Calculations on BaNbO2N [P4mm] with r²SCAN yield a mean Bader atomic volume of barium of 22.0 Å3, a mean Bader atomic volume of niobium of 10.0 Å3, a mean Bader atomic volume of oxygen of 13.2 Å3 and a mean Bader atomic volume of nitrogen of 14.9 Å3.

With r²SCAN, we obtain for Cu$_3$ScO$_6$ [Cmmm, no. 65] a V$_{zz}$ at the Sc nucleus of 6.12 ×10²¹ V/m², a (V$_{xx}$ − V$_{yy}$)/V$_{zz}$ at the Sc site of 0.20, a Sc quadrupolar coupling magnitude of 32.5 MHz and a highest Sc NQR frequency of 6.94 MHz.

With r²SCAN, we obtain for La5ZnSn2 [I4/mcm] an incompressibility of 41 GPa.

Calculations on V$_4$OF$_{11}$ [P1, no. 1] with HSE yield a theoretical band gap E$_g$ of 2.9 eV.

Calculations on Cs$_2$GeOSeS [C2/m, no. 12] with r2SCAN+rVV10 yield a distance to the convex hull of 16 meV per atom, a cohesive energy (E$_{coh}$) of 3.78 eV/atom and a ρ$_{calc}$ of 4.02 g/cc.

With r2SCAN+U, we obtain for TlFe(SO$_4$)$_2$ [R-3, no. 148] a shear modulus of 24.2 GPa, a Young's modulus E of 57.6 GPa, a Poisson's coefficient ν of 0.19, a ρ$_{calc}$ of 4.47 g/cc, a B of 27.6 GPa and a universal anisotropy of 2.2.

Calculations on C8H10CdClN5O2S2 [P21] with r2SCAN+rVV10 yield a number of electrons in occupied 4d states per Cd atom of 10, a barycentre of the filled part of the Cd 4d band referenced to the valence band edge E$_v$ of -7.31 eV, a number of electrons in occupied 2p states per C atom of 2.4, a barycentre of the filled part of the C 2p band referenced to the valence band edge E$_v$ of -6.15 eV, a number of electrons in occupied 2p states per O atom of 4.7 and a barycentre of the filled part of the O 2p band referenced to the valence band edge E$_v$ of -4.17 eV.

Calculations on Cs$_2$LiScAs$_2$ [Ibam, no. 72] with r2SCAN+rVV10 yield a distance to the convex hull of 0.0 meV per atom, a cohesive energy (E$_{coh}$) of 3.25 eV/atom and a ρ$_{calc}$ of 4.20 g/cc.

Calculations on Y2CuAgGa2 [P3m1] with r²SCAN yield a R(450 nm) of 36 %, a R(550 nm) of 55 %, a R(633 nm) of 60 % and a R(650 nm) of 61 %.

Calculations on K2CaMnCl6 [R-3] with r2SCAN+U+rVV10 yield an electron effective mass m$_n$* (density of states) of 5.5 mₑ, a conduction-band effective DOS at room temperature of 3.2e+20 per cm³, an E(next same-spin CB) − E(lowest CB) of 0.03 eV, a hole density-of-states effective mass of 31 mₑ, an effective density of states for holes at room temperature of 4.4e+21 per cm³ and an energy separation to the next valence band of the same spin of 0.00 eV.

With r²SCAN, we obtain for Ti$_3$Pd$_4$As$_4$ [Pm, no. 6] (remark: metallic, and in good metals electrons carry most of the heat) a Pugh ratio (K/G) of 2.65, a longitudinal sound velocity of 5.13 km s⁻¹, a transverse acoustic velocity of 2.57 km s⁻¹, a mean sound speed of 2.89 km s⁻¹, a Debye temperature θ$_D$ of 336 K and a minimum lattice thermal conductivity of 0.88 W/mK.

With r²SCAN, we obtain for V2Co [P42/mnm] a formation energy per atom of -0.1 eV/atom.

With r2SCAN+U, we obtain for Na$_3$ScMo$_2$O$_6$ [C2/m, no. 12] a formation energy per atom of -2.4 eV/atom.

With r2SCAN+rVV10, we obtain for TlOsO$_3$ [R-3, no. 148] a m$_n$* parallel to the (001) plane of 6.6 mₑ and an electron effective mass along the c axis of 4.5 mₑ.

Calculations on FrMg$_4$P$_3$ [P4/mmm, no. 123] with r2SCAN+rVV10 shifted to the HSE06 gap yield a refractive index in the long-wavelength limit of 2.51, a high-frequency dielectric constant of 6.29, a refractive index at 589 nm of 2.73, a birefringence in the long-wavelength limit of 0.027, a birefringence (λ = 589 nm) of 0.030 and a direct-transition absorption onset at α = 1 × 10⁴ cm⁻¹ of 2.91 eV.

Calculations on BaPtGa$_2$ [Cmcm, no. 63] with r²SCAN yield a closest Pt–Ga contact distance of 2.58 angstrom and a closest Ba–Pt contact distance of 3.28 angstrom.